Simulation summary

1. Si3GeTe4I4 [P1], -2.25% biaxial strain in the (010) plane: rVV10 energy difference ΔE with respect to the unstrained lattice 4.319 meV atom⁻¹, average in-plane stress (tensile positive) -0.919 GPa
2. monoclinic SbSAt [P21/m]: HLE16 hole effective mass (harmonic mean over directions) 1.150 m_e
3. Mg2SrWO6 [C2/m], on the lattice of Cd2SrWO6: DFT-r2SCAN minimum optical phonon frequency ω_min at the Γ point (imaginary modes negative) -83.80 cm⁻¹, one-third of the trace of the high-frequency dielectric tensor 3.908, directionally averaged long-wavelength refractive index 1.977
4. CoNi2CuAl4 [Pmmm]: r²SCAN+rVV10 formation enthalpy -0.5 eV/atom
5. monoclinic ordered CuAlTe1.5Se0.5 [C2]: DFT-HSE06 max. Γ phonon freq. (computed cell) 343.6 cm⁻¹
6. hexagonal Cr2ZnB (chromium zinc boride) [P63/mmc]: DFT-r2SCAN (remark: without LO-TO splitting) highest optical phonon frequency at Γ 753 cm⁻¹
7. SrAl2Te4 [P4/nbm], -3% biaxial strain in the (110) plane: DFT (LDA) mean atomic volume 30 Å³/atom
8. tetragonal intermetallic Sc3Pd2Ni [P4/mmm], [110] axis strained uniaxially by -2%: r²SCAN+SOC DOS within ~0.2 eV of EF 0.585 states/eV per atom, tension-positive uniaxial stress -2.393 GPa
9. AgAlS2 [P3m1], -0.75% biaxial strain in the (11-20) plane: DFT (LDA) energy difference ΔE with respect to the unstrained lattice 1.211 meV atom⁻¹, average in-plane stress (tensile positive) -1.472 GPa
10. Ta3C2As [P63/mmc]: DFT-HSE06 calculated band gap Eg 0.0 eV
11. trigonal CaMg2AsP [P-3m1], superlattice with a 2 + 2 repeat: DFT-r2SCAN hole effective mass (harmonic mean over directions) 0.346 m_e
12. Hf4AlAsN2 [P-6m2]: DFT-r2SCAN DOS within ~0.2 eV of EF 0.300 states/eV per atom